DFT results

We ran ωB97M-V//r2SCAN+rVV10 on the reaction Si-H* + Hf(OMe)4 → Si-Hf(OMe)3* + MeOH (ligand exchange on a hydrogen-ended surface) on H-covered Si(100)-(2×1) at 1 ML (one H per dimer atom) (1.18 nm² surface cell) (remark: not checked against measurements) and found that its activation barrier from the adsorbed state is 1.36 eV, its saddle-point energy relative to the separated reactants is 0.78 eV, its reverse activation barrier measured from the adsorbed final state is 0.88 eV and its energetic span δE, max(Ej − Ei) with state j after state i, desorption included is 1.36 eV.
When the reaction Si(OH)(OtBu)3 → C12H27O4Si* + H* (by O-H scission, opening one of the surface's Si-O bonds; Si(OH)(OtBu)3 = tris(tert-butoxy)(hydroxy)silane) on amorphous SiO2 with 4.1 OH/nm² (1.45 nm² supercell) is calculated with HSE06-D3(BJ)//r2SCAN+rVV10 (remark: r2SCAN+rVV10 missed its lab check on barriers; one patch of a glass that a learned potential made; the slab has a lower form), the Ea from the adsorbed state is 1.30 eV and the ETS − E(separated reactants) is -0.33 eV.
When the reaction C2F3O2* + H* → CHF3 + CO2* at a full inhibitor layer of CF3COOH (bound by CF3COOH + NH2* → C2O2F3* + NH3; 3.4 per nm²) on amorphous Si3N4 with 4.3 NH2 and 4.3 NH per nm² (1.16 nm² cell) is calculated with rev-vdW-DF2//r2SCAN+rVV10 (remark: r2SCAN+rVV10 missed its lab check on layers' densities and losses; its edge-sharing tetrahedra may be unusually reactive; one patch of a glass that a learned potential made; the slab has a lower form), the reaction barrier is 2.76 eV, the energy change of reaction, with the products still adsorbed is -0.36 eV, the reaction energy ΔE, products fully separated is 0.04 eV and the E_des of the gaseous product is 0.40 eV.
We ran ωB97M-V//r2SCAN+rVV10 with a CCSD(T) cluster correction on the reaction SiH2Cl* → SiH* + HCl(g) (elimination from an adsorbed fragment; the group's Cl leaves with one of its own H atoms) at two bonded surface atoms (Ge-SiH2Cl and Ge-H) on otherwise hydrogen-covered silicon (110) surface (1.25 nm² surface cell) (remark: not checked against measurements) and found that its activation energy Ea is 3.11 eV, its reverse activation barrier measured from the adsorbed final state is 0.21 eV and its energetic span δE, max(Ej − Ei) with state j after state i, desorption included is 3.11 eV.